Computed values

1. Ce3BeCrS7 (cerium beryllium chromium sulfide) in P63, (10-10) facet, outermost layer a half-occupied layer of Cr, subsurface S, S and CeS, from the bulk band edges: r2SCAN meta-GGA electron affinity 3.9 eV